Simulation summary

Compound  Symmetry  Case  experiment  Functional  Result
α-CsReO4  I41/amd  (001) surface, 7.3 Å film  -  DFT (LDA)  calculated VBM–CBM gap 4.20 eV
NbMo2Se6  -  2D slab  -  DFT-PBEsol  WF 5.46 eV
trigonal Sr2Ag6Sn(11-20) surface  P-3m1  11.9 Å slab  -  DFT-r2SCAN  average DOS within approximately ±0.2 eV of the Fermi level 0.365 states/eV per atom
hexagonal La2O3  P-3m1  -  La2O3 (C-form, Ia-3): optical gap 5.6 eV (film, onset of strong absorption, UV absorption edge)  HISS+SOC  calculated smallest valence-to-conduction band gap at the same k-point 6.033 eV